Calculations on CoFe2As2P4 (space group P-1, triclinic) with HSE06 hybrid DFT yield a calculated direct band gap of 1.59 eV. Calculations on Be3Si3O6N2 (space group R3, rhombohedral) with HSE06 hybrid DFT yield a calculated direct band gap of 6.87 eV. Calculations on MgNaCs3Se2I2 (space group I-4m2, tetragonal) with HSE06 hybrid DFT yield a calculated direct band gap of 3.72 eV and a calculated band gap in the presence of spin-orbit coupling of 3.57 eV. Calculations on Sm3O7As (space group P21/c, monoclinic) with HSE06 hybrid DFT (remark: 4f levels left out) yield a calculated direct band gap of 4.25 eV.